crystal  symmetry  system  method  remark  result
NbSn3SSe7  P3m1, trigonal  -  rVV10  -  compression modulus 36 GPa
Ni3CuAl6  P3m1, trigonal  sheared by +1.5% between the [1-100] and [0001] axes  r2SCAN  -  calculated bandgap 0.0 eV
MgAu2Al  Fm-3m, cubic  -  LDA (VWN)+SOC  doubtful  average vF 12.86 10⁵ m/s
Mg2CdCl6  C2/m, monoclinic  -  PET-OMat-S+D3(BJ) (machine-learned potential)  without LO-TO splitting  top zone-centre optical mode 330 cm⁻¹